Compound  Case  Method  Remark  Result
ZrO2 (polar orthorhombic, No. 29) doped with Zn and Mo on 3.12% and 3.12% of the cation sites respectively  stress-free, one Zr30ZnMoO64 SQS, homogeneous ferroelectric reversal along the tetragonal-mediated path  DFT-r2SCAN  not checked against measurements  ΔEsw (switching barrier) 22.2 meV per formula unit; total energy change on polarization reversal with the dopant configuration frozen -1.7 meV per formula unit; spontaneous polarisation along c, taken as half the switched charge 49.3 μC/cm²
HfO2 (polar orthorhombic, No. 29) doped with Y and W on 12.5% and 6.25% of the cation sites respectively  stress-free, one Hf26Y4W2O64 SQS, homogeneous ferroelectric reversal along the tetragonal-mediated path  r2SCAN+rVV10  not checked against measurements; probably an upper bound  ΔEsw (switching barrier) 38.2 meV per formula unit
wurtzite GaN with Sr on 4.17% of the cation sites and Ge on 4.17% of the cation sites  stress-free, one quasi-random Ga44Sr2Ge2N48 cell, lowest unconstrained path found for polarization reversal in 48 formula units  DFT-r2SCAN  not checked against measurements  ΔEsw (switching barrier) 102.9 meV per formula unit
ZrO2 (polar orthorhombic, No. 29) doped with Sc and V on 6.25% and 6.25% of the cation sites respectively  fully relaxed at zero stress, one Zr28Sc2V2O64 special quasirandom structure, uniform switching path that exchanges the polar and spacer layers  DFT-r2SCAN  not checked against measurements  ΔEsw (switching barrier) 13.0 meV per formula unit; total energy change on polarization reversal with the dopant configuration frozen -3.4 meV per formula unit; spontaneous polarisation along c, taken as half the switched charge 39.0 μC/cm²
Zn and Ti co-doped wurtzite AlN (16.7% and 16.7% of cation sites, respectively)  (0001) film under -1% biaxial strain, one quasirandom Al32Zn8Ti8N48 supercell, lowest of the unconstrained polarization-reversal paths found, 48 f.u. reversed  HSE06 on r2SCAN+rVV10 geometries  not checked against measurements  ΔEsw (switching barrier) 84.9 meV per formula unit
Si-doped wurtzite Al0.75Sc0.25N with Si on 6.25% of cation sites and charge-compensating vacancies on 2.08% of cation sites  (0001) film under +3% biaxial strain, one quasirandom Al32Sc12Si3N48 supercell, lowest of the unconstrained polarization-reversal paths found, 48 f.u. reversed  r2SCAN+rVV10  not checked against measurements  ΔEsw (switching barrier) 49.0 meV per formula unit
Zn and W co-doped wurtzite GaN (12.5% and 4.17% of cation sites, respectively)  zero pressure, single Ga40Zn6W2N48 SQS realization, uniform (no nucleation or domain walls) switching through the layered hexagonal structure  DFT (LDA)  not checked against measurements  ΔEsw (switching barrier) 361.8 meV per formula unit; total energy change on polarization reversal with the dopant configuration frozen 4.6 meV per formula unit; spontaneous polarisation along c, taken as half the switched charge 134.3 μC/cm²
HfO2, polar orthorhombic Pca21 structure, O sublattice 3.12% vacant with no charge compensation  (111) film, +2% biaxial, Hf32O62 cell, uniform reversal (polar and spacer layers interchange)  HSE06 on r2SCAN+rVV10 geometries  not checked against measurements; may be too low, as this method's own top may lie elsewhere; another path to the same state is lower  ΔEsw (switching barrier) 47.9 meV per formula unit
polar orthorhombic Hf0.5Zr0.5O2 with Ce substituting for 12.5% of the cations  biaxially strained (+2%) (111) film, single Hf14Zr14Ce4O64 SQS, coherent polarization reversal, O-crossing path through Pbcm (cation planes traversed)  DFT (LDA)  not checked against measurements  ΔEsw (switching barrier) 160.8 meV per formula unit; total energy change on polarization reversal with the dopant configuration frozen -8.2 meV per formula unit; spontaneous polarisation along c, taken as half the switched charge 74.4 μC/cm²
polar orthorhombic (Pca21) ZrO2 with Mg on 3.12% of the cation sites and Ta on 6.25% of the cation sites  stress-free, one quasi-random Zr29Ta2MgO64 cell, uniform polarization reversal with oxygen crossing the cation planes, through Pbcm  r2SCAN+rVV10  not checked against measurements  ΔEsw (switching barrier) 128.1 meV per formula unit; total energy change on polarization reversal with the dopant configuration frozen -1.1 meV per formula unit; spontaneous polarisation along c, taken as half the switched charge 67.5 μC/cm²
Hf0.5Zr0.5O2 (polar orthorhombic, No. 29) doped with Mg and W on 6.25% and 6.25% of the cation sites respectively  fully relaxed at zero stress, one Hf14Zr14Mg2W2O64 special quasirandom structure, uniform switching path that exchanges the polar and spacer layers  DFT (LDA)  not checked against measurements; the band's highest image may be no saddle; another path to the same state is lower  ΔEsw (switching barrier) 113.5 meV per formula unit
polar orthorhombic Hf0.25Zr0.75O2 with Si substituting for 3.12% of the cations  0 GPa, one Zr24Hf7SiO64 quasirandom supercell, spatially uniform +P to −P switching, cross-plane oxygen motion through Pbcm  DFT (LDA)  not checked against measurements  ΔEsw (switching barrier) 145.8 meV per formula unit; total energy change on polarization reversal with the dopant configuration frozen -0.1 meV per formula unit; spontaneous polarisation along c, taken as half the switched charge 71.7 μC/cm²
wurtzite ZnO with Li on 8.33% of the cation sites and Y on 8.33% of the cation sites  stress-free, one quasi-random Zn40Li4Y4O48 cell, uniform polarization reversal through the layered hexagonal structure  DFT (LDA)  not checked against measurements  ΔEsw (switching barrier) 72.5 meV per formula unit; total energy change on polarization reversal with the dopant configuration frozen -4.5 meV per formula unit; spontaneous polarisation along c, taken as half the switched charge 77.2 μC/cm²
polar orthorhombic (Pca21) ZrO2 with N on 1.56% of the anion sites and F on 1.56% of the anion sites  stress-free, Zr32O62NF cell, uniform polarization reversal with oxygen crossing the cation planes, through Pbcm  HSE06 on r2SCAN+rVV10 geometries  not checked against measurements  ΔEsw (switching barrier) 161.6 meV per formula unit
polar orthorhombic (Pca21) HfO2 with Y on 6.25% of the cation sites and Ta on 6.25% of the cation sites  (001) film at 0% biaxial strain, one quasi-random Hf28Y2Ta2O64 cell, uniform polarization reversal with the polar and spacer layers swapping roles  DFT (LDA)  not checked against measurements  ΔEsw (switching barrier) 66.6 meV per formula unit; total energy change on polarization reversal with the dopant configuration frozen -1.7 meV per formula unit; spontaneous polarisation along c, taken as half the switched charge 56.3 μC/cm²
polar orthorhombic Hf0.5Zr0.5O2 with Sn substituting for 6.25% of the cations  biaxially strained (-2%) (001) film, single Hf15Zr15Sn2O64 SQS, coherent polarization reversal, O-crossing path through Pbcm (cation planes traversed)  DFT-r2SCAN  not checked against measurements  ΔEsw (switching barrier) 149.9 meV per formula unit; total energy change on polarization reversal with the dopant configuration frozen 0.6 meV per formula unit; spontaneous polarisation along c, taken as half the switched charge 67.8 μC/cm²
Pca2₁ Hf0.5Zr0.5O2 with 3.12% Mg on cation sites, compensated by vacancies on 1.56% of O sites  +1% biaxially strained (001) film, disorder represented by a single Zr16Hf15MgO63 SQS, concerted polarization flip along the tetragonal pathway  DFT-PBEsol  not checked against measurements  ΔEsw (switching barrier) 48.4 meV per formula unit; total energy change on polarization reversal with the dopant configuration frozen 8.8 meV per formula unit; spontaneous polarisation along c, taken as half the switched charge 47.1 μC/cm²
Sr and Zr co-doped wurtzite GaN (25% and 25% of cation sites, respectively)  zero pressure, single Ga24Sr12Zr12N48 SQS realization, uniform (no nucleation or domain walls) switching through the layered hexagonal structure  r2SCAN+rVV10  not checked against measurements  ΔEsw (switching barrier) 196.6 meV per formula unit; total energy change on polarization reversal with the dopant configuration frozen 0.1 meV per formula unit; spontaneous polarisation along c, taken as half the switched charge 97.1 μC/cm²
Sr and Sn co-doped wurtzite GaN (16.7% and 16.7% of cation sites, respectively)  zero pressure, single Ga32Sr8Sn8N48 SQS realization, uniform (no nucleation or domain walls) switching through the layered hexagonal structure  r2SCAN+rVV10  not checked against measurements  ΔEsw (switching barrier) 362.9 meV per formula unit; total energy change on polarization reversal with the dopant configuration frozen -9.5 meV per formula unit; spontaneous polarisation along c, taken as half the switched charge 117.3 μC/cm²
Pca2₁ Hf0.5Zr0.5O2 with 3.12% Sc on cation sites and 1.56% F on anion sites  zero stress, single Zr16Hf15ScO63F SQS, lowest-energy unconstrained switching path found, 32 f.u. reversed  DFT (LDA)  not checked against measurements  ΔEsw (switching barrier) 54.4 meV per formula unit
Zn and Ti co-doped wurtzite Al0.67Sc0.33N (2.08% and 2.08% of cation sites, respectively)  zero stress, single Al30Sc16TiZnN48 SQS, lowest-energy unconstrained switching path found, 48 f.u. reversed  r2SCAN+rVV10  not checked against measurements  ΔEsw (switching barrier) 63.4 meV per formula unit
N-doped Pca2₁ ZrO2 with N substituting on 3.12% of the anion sublattice and compensating O vacancies on 1.56% of O sites  (001) film at -2% biaxial strain, Zr32O61N2 cell, lowest unconstrained path found for polarization reversal in 32 formula units  DFT-r2SCAN  not checked against measurements  ΔEsw (switching barrier) 30.7 meV per formula unit
Hf0.5Zr0.5O2 (polar orthorhombic, No. 29) doped with Sc and P on 9.38% and 9.38% of the cation sites respectively  0 GPa, one Hf13Zr13Sc3P3O64 quasirandom supercell, spatially uniform +P to −P switching, cross-plane oxygen motion through Pbcm  r2SCAN+rVV10  not checked against measurements  ΔEsw (switching barrier) 144.7 meV per formula unit; total energy change on polarization reversal with the dopant configuration frozen -0.9 meV per formula unit; spontaneous polarisation along c, taken as half the switched charge 82.6 μC/cm²
Pca2₁ Hf0.25Zr0.75O2 with 6.25% Sc on cation sites, compensated by vacancies on 1.56% of O sites  0 GPa, one Zr23Hf7Sc2O63 quasirandom supercell, spatially uniform +P to −P switching, cross-plane oxygen motion through Pbcm  DFT (LDA)  not checked against measurements  ΔEsw (switching barrier) 139.9 meV per formula unit; total energy change on polarization reversal with the dopant configuration frozen 1.5 meV per formula unit; spontaneous polarisation along c, taken as half the switched charge 66.3 μC/cm²
polar orthorhombic (Pca21) HfO2 with Gd on 12.5% of the cation sites and compensating vacancies on 3.12% of the O sites  (111) film at 0% biaxial strain, one quasi-random Hf28Gd4O62 cell, lowest unconstrained path found for polarization reversal in 32 formula units  HSE06 on r2SCAN+rVV10 geometries  not checked against measurements  ΔEsw (switching barrier) 39.3 meV per formula unit
polar orthorhombic (Pca21) Hf0.25Zr0.75O2 with Ti on 3.12% of the cation sites  stress-free, one quasi-random Zr24Hf7TiO64 cell, lowest unconstrained path found for polarization reversal in 32 formula units  r2SCAN+rVV10  not checked against measurements; its saddle is one of uniform reversal  ΔEsw (switching barrier) 43.9 meV per formula unit
HfO2 in the polar orthorhombic Pca2_1 structure with Ca replacing 3.12% of the cations and O vacancies on 1.56% (compensating) and 3.12% (uncompensated) of the O sites  0 GPa, one Hf31CaO61 quasirandom supercell, spatially uniform +P to −P switching, cross-plane oxygen motion through Pbcm  r2SCAN+rVV10  not checked against measurements  ΔEsw (switching barrier) 161.0 meV per formula unit; total energy change on polarization reversal with the dopant configuration frozen 14.3 meV per formula unit; spontaneous polarisation along c, taken as half the switched charge 66.5 μC/cm²
HfO2 (polar orthorhombic, No. 29) doped with Y and Nb on 6.25% and 6.25% of the cation sites respectively  -2% biaxially strained (001) film, disorder represented by a single Hf28Y2Nb2O64 SQS, concerted polarization flip along the tetragonal pathway  DFT-r2SCAN  not checked against measurements  ΔEsw (switching barrier) 70.4 meV per formula unit; total energy change on polarization reversal with the dopant configuration frozen -3.6 meV per formula unit; spontaneous polarisation along c, taken as half the switched charge 58.3 μC/cm²
Be and Hf co-doped wurtzite GaN (16.7% and 16.7% of cation sites, respectively)  zero stress, single Ga32Be8Hf8N48 SQS, lowest-energy unconstrained switching path found, 48 f.u. reversed  HSE06 on r2SCAN+rVV10 geometries  not checked against measurements  ΔEsw (switching barrier) 63.3 meV per formula unit
polar orthorhombic (Pca21) HfO2 with Sc on 12.5% of the cation sites and compensating vacancies on 3.12% of the O sites  (111) film at 0% biaxial strain, one quasi-random Hf28Sc4O62 cell, uniform polarization reversal through the tetragonal structure  HSE06 on r2SCAN+rVV10 geometries  not checked against measurements; the tetragonal structure is distorted  ΔEsw (switching barrier) 47.6 meV per formula unit
polar orthorhombic ZrO2 with Ce substituting for 12.5% of the cations  (111)-oriented film at +2% epitaxial strain, biaxial, one Zr28Ce4O64 special quasirandom structure, uniform switching in which polar layers become spacers and vice versa  DFT (LDA)  not checked against measurements  ΔEsw (switching barrier) 13.1 meV per formula unit; total energy change on polarization reversal with the dopant configuration frozen 5.4 meV per formula unit; spontaneous polarisation along c, taken as half the switched charge 44.4 μC/cm²
ZrO2 (polar orthorhombic, No. 29) doped with Ba and W on 6.25% and 6.25% of the cation sites respectively  stress-free, one Zr28Ba2W2O64 SQS, homogeneous ferroelectric reversal along the tetragonal-mediated path  DFT-PBEsol  not checked against measurements; probably an upper bound; the tetragonal structure is distorted  ΔEsw (switching barrier) 7.1 meV per formula unit